Simulation summary

Compound  Space group  Case  Method  Remark  Result
ordered LaCl1.5I1.5  Amm2  uniaxially strained by -0.75% along [100]  PBE+D3(BJ)  -  ε(0) 11.1
ThCr2Si2-type As2LaPd2  -  -  PBE  -  mean atomic volume 19.9 Å^3/atom
CrN2Zr  P-6m2  -  PET-OMat-S (machine-learned potential)  not the ground state  elastic stiffness coefficient c44 96.87 GPa; ν_VRH 0.322
O6PbSn2Sr  P4/mmm  -  r²SCAN  -  ρ 7.749 g/cm³; lattice parameter a 4.068 angstrom; mean distance between the tin site and the 6 closest atoms 2.034 angstrom